First-principles data

[rVV10] iron telluride (Fe2Te) (Cmcm): density ρ = 7.302 g/cm³, average nearest-neighbor distance = 2.422 Å, cell parameter a = 3.599 Å, b-axis lattice constant = 16.62 Å, unit-cell parameter c = 3.639 Å, average distance from the Fe site to its 10 nearest neighbors = 2.482 Å